DFT results

AgTaO3 (space group R-3, no. 148)
functional: r2SCAN
E_f: -2.2 eV/atom

CaLaCr2O6 (space group Pmn21)
functional: r2SCAN+U
E_f: -2.9 eV/atom

C16H12BrNO3 (space group P-1)
functional: r2SCAN+rVV10
E_f: -0.2 eV/atom

ScAsS (space group Pnma, no. 62)
functional: r2SCAN
E_f: -1.5 eV/atom

W6Mo5Mn (space group P-1)
functional: r2SCAN
E_f: 0.0 eV/atom

TiF4 (space group C2/c, no. 15)
functional: r2SCAN+rVV10
E_f: -3.6 eV/atom
experimental value: TiF4 (Pnma): formation enthalpy = -392 kcal/mol

NaVF4 (space group P21/c, no. 14)
functional: r2SCAN+U
E_f: -3.2 eV/atom

CdInAlCl6 (space group P312, no. 149)
functional: r2SCAN+rVV10
E_f: -1.5 eV/atom

LaY2Rh (space group Cmcm, no. 63)
functional: r2SCAN
E_f: -0.5 eV/atom

LaNiAl3 (space group I4mm)
functional: r2SCAN
E_f: -0.6 eV/atom

Zr4PtN2 (space group Cmcm, no. 63)
functional: r2SCAN
E_f: -1.5 eV/atom

Sc4RuRh (space group P4/mmm, no. 123)
functional: r2SCAN
E_f: -0.6 eV/atom